DFT results

Task: estimate the DFT-HSE06 result for AgSn2 [I4/mcm, tetragonal].
Answer: electronic density of states near the Fermi level (within about 0.2 eV) 0.394 states/eV per atom

Task: estimate the HSE12s result for ZrMoRu [I4mm, tetragonal].
Answer: electronic density of states near the Fermi level (within about 0.2 eV) 0.531 states/eV per atom and mean magnitude of the group velocity on the Fermi surface 4.557 10⁵ m/s

Task: estimate the DFT (LDA) result for Au2CuZn [P4/mmm, tetragonal].
Answer: electronic density of states near the Fermi level (within about 0.2 eV) 0.269 states/eV per atom

Task: estimate the r²SCAN+rVV10 result for TiSe [P-6m2, hexagonal] (lattice parameters set to TiS values).
Answer: electronic density of states near the Fermi level (within about 0.2 eV) 0.159 states/eV per atom and mean magnitude of the group velocity on the Fermi surface 2.561 10⁵ m/s

Task: estimate the DFT-PBEsol result for WNi2 [P6/mmm, hexagonal].
Answer: electronic density of states near the Fermi level (within about 0.2 eV) 0.784 states/eV per atom, mean magnitude of the group velocity on the Fermi surface 4.212 10⁵ m/s, Hill-averaged shear modulus G_H 110.9 GPa, VRH-averaged elastic modulus E 293.9 GPa, elastic stiffness constant C11 464.0 GPa and elastic stiffness constant C12 225.9 GPa

Task: estimate the HSEsol result for LaHg3Al [I4mm] (+1% biaxial strain in the (001) plane).
Answer: electronic density of states near the Fermi level (within about 0.2 eV) 0.325 states/eV per atom

Task: estimate the DFT-r2SCAN result for Ti3WRu4 [Pmmm, orthorhombic].
Answer: electronic density of states near the Fermi level (within about 0.2 eV) 0.798 states/eV per atom

Q: What does r²SCAN+SOC give for TiNbIr6 [P4/mmm, tetragonal]?
A: The electronic density of states near the Fermi level (within about 0.2 eV) is 0.494 states/eV per atom.

Q: What does DFT-PBEsol give for TiCu2Al [Fm-3m] (+1.6% biaxial strain in the (001) plane, other dimensions held)?
A: The electronic density of states near the Fermi level (within about 0.2 eV) is 0.437 states/eV per atom, the mean magnitude of the group velocity on the Fermi surface is 4.842 10⁵ m/s, the strain energy is 6.332 meV atom⁻¹ and the average in-plane normal stress (+ tensile, − compressive) is 4.658 GPa.

Task: estimate the HSE12 result for ZrVW2 [P4/mmm] (on the lattice of NbVW2).
Answer: electronic density of states near the Fermi level (within about 0.2 eV) 0.883 states/eV per atom and mean magnitude of the group velocity on the Fermi surface 5.666 10⁵ m/s

Q: What does HSE12s give for V4InC2As [P-6m2]?
A: The electronic density of states near the Fermi level (within about 0.2 eV) is 0.441 states/eV per atom.

Task: estimate the DFT (LDA) result for MgZrPdAg [F-43m, cubic].
Answer: electronic density of states near the Fermi level (within about 0.2 eV) 0.763 states/eV per atom and mean magnitude of the group velocity on the Fermi surface 4.042 10⁵ m/s

Q: What does LDA (VWN) give for AuAl [P6_3/mmc, hexagonal]?
A: The electronic density of states near the Fermi level (within about 0.2 eV) is 0.328 states/eV per atom and the mean magnitude of the group velocity on the Fermi surface is 11.12 10⁵ m/s.

Q: What does DFT-r2SCAN give for Zr2AuB2 [Cmmm, orthorhombic]?
A: The electronic density of states near the Fermi level (within about 0.2 eV) is 0.467 states/eV per atom, the direction-averaged Drude plasma frequency is 5.384 eV and the orientation-averaged ρλ product is 10.66 10⁻¹⁶ Ω m².

Task: estimate the HISS result for KSmSe2 [R-3m].
Answer: electronic density of states near the Fermi level (within about 0.2 eV) 0.607 states/eV per atom, spin polarization near the Fermi level 99.87 % and highest spin magnetic moment among all atomic sites 5.428 μ_B

Task: estimate the AM05 result for TiCoAl [I4mm, tetragonal] (-1.5% axial strain in the [001] direction).
Answer: electronic density of states near the Fermi level (within about 0.2 eV) 0.959 states/eV per atom, mean magnitude of the group velocity on the Fermi surface 2.237 10⁵ m/s, direction-averaged Drude plasma frequency 3.455 eV, ω_p (basal plane) 3.378 eV, Drude ħω_p (c-axis component) 3.604 eV and orientation-averaged ρλ product 11.71 10⁻¹⁶ Ω m²

Q: What does DFT-HSE06 give for tetragonal MoB (biaxially strained by +1.6% in the (100) plane, cell otherwise fixed)?
A: The electronic density of states near the Fermi level (within about 0.2 eV) is 0.268 states/eV per atom, the strain energy is 12.81 meV atom⁻¹ and the average in-plane normal stress (+ tensile, − compressive) is 12.20 GPa.

Task: estimate the DFT-PBEsol result for TaNb3VN5 [P3m1, trigonal].
Answer: electronic density of states near the Fermi level (within about 0.2 eV) 0.125 states/eV per atom, Hill-averaged shear modulus G_H 233.0 GPa, VRH-averaged elastic modulus E 569.6 GPa, elastic stiffness constant C11 612.3 GPa, elastic stiffness constant C12 215.6 GPa and elastic stiffness constant C13 150.2 GPa

Task: estimate the rev-vdW-DF2 result for ScTaIr2 [Cmmm, orthorhombic].
Answer: electronic density of states near the Fermi level (within about 0.2 eV) 0.748 states/eV per atom and mean magnitude of the group velocity on the Fermi surface 4.397 10⁵ m/s

Q: What does DFT-PBEsol give for In3AuSb4 [I-42m, tetragonal] (lattice parameters set to In3GaSb4 values)?
A: The electronic density of states near the Fermi level (within about 0.2 eV) is 0.576 states/eV per atom.

Q: What does DFT (LDA) give for Mo2Co3Ni [P-6m2, hexagonal]?
A: The electronic density of states near the Fermi level (within about 0.2 eV) is 1.314 states/eV per atom, the spin polarization near the Fermi level is -24.05 % and the highest spin magnetic moment among all atomic sites is 0.912 μ_B.

Q: What does HISS give for MnPt5 [Cmmm]?
A: The electronic density of states near the Fermi level (within about 0.2 eV) is 0.328 states/eV per atom, the spin polarization near the Fermi level is -7.93 % and the highest spin magnetic moment among all atomic sites is 4.414 μ_B.

Q: What does DFT (LDA) give for Co2Al3 [P-3m1]?
A: The electronic density of states near the Fermi level (within about 0.2 eV) is 0.779 states/eV per atom, the Hill-averaged shear modulus G_H is 88.56 GPa, the VRH-averaged elastic modulus E is 223.4 GPa, the elastic stiffness constant C11 is 269.2 GPa, the elastic stiffness constant C12 is 111.7 GPa and the elastic stiffness constant C13 is 79.70 GPa.

Task: estimate the r²SCAN+D3(BJ) result for GeSnS2Te2 [P3m1].
Answer: electronic density of states near the Fermi level (within about 0.2 eV) 0.322 states/eV per atom

Q: What does DFT-PBEsol give for V3Ni2 [I4/mmm, tetragonal] (-1% axial strain in the [001] direction)?
A: The electronic density of states near the Fermi level (within about 0.2 eV) is 0.936 states/eV per atom, the strain energy is 1.225 meV atom⁻¹ and the uniaxial stress σ (positive in tension) is -3.126 GPa.

Task: estimate the vdW-DF2 result for Ti2NbTe2 [I4/mmm] (on the lattice of Hf2NbTe2).
Answer: electronic density of states near the Fermi level (within about 0.2 eV) 0.828 states/eV per atom

Q: What does vdW-DF-cx give for V2In [I4/mmm, tetragonal] (uniaxially strained by +3% along [001], zero transverse strain)?
A: The electronic density of states near the Fermi level (within about 0.2 eV) is 0.718 states/eV per atom, the mean magnitude of the group velocity on the Fermi surface is 3.499 10⁵ m/s, the strain energy is 9.079 meV atom⁻¹ and the uniaxial stress σ (positive in tension) is 5.881 GPa.

Q: What does TM give for rock-salt SnSb [Fm-3m]?
A: The electronic density of states near the Fermi level (within about 0.2 eV) is 0.410 states/eV per atom and the mean magnitude of the group velocity on the Fermi surface is 13.95 10⁵ m/s.

Task: estimate the optPBE-vdW result for BaAuIn3 [I4mm, tetragonal] (biaxially strained by +2% in the (110) plane, cell otherwise fixed).
Answer: electronic density of states near the Fermi level (within about 0.2 eV) 0.450 states/eV per atom, strain energy 6.248 meV atom⁻¹ and average in-plane normal stress (+ tensile, − compressive) 1.745 GPa

Q: What does r²SCAN+rVV10 give for L11 PtPd?
A: The electronic density of states near the Fermi level (within about 0.2 eV) is 1.777 states/eV per atom and the mean magnitude of the group velocity on the Fermi surface is 3.592 10⁵ m/s.

Q: What does DFT-HSE06 give for Ru4Al3Si [Pmmm]?
A: The electronic density of states near the Fermi level (within about 0.2 eV) is 0.482 states/eV per atom, the Hill-averaged shear modulus G_H is 133.5 GPa, the VRH-averaged elastic modulus E is 338.2 GPa, the Poisson's ratio (Voigt–Reuss–Hill average) is 0.267, the polycrystalline P-wave velocity is 7.112 km/s and the polycrystalline shear wave velocity is 4.010 km/s.

Task: estimate the HSE12 result for Ba2AuAl2 [R-3m] (remark: doubtful).
Answer: electronic density of states near the Fermi level (within about 0.2 eV) 0.674 states/eV per atom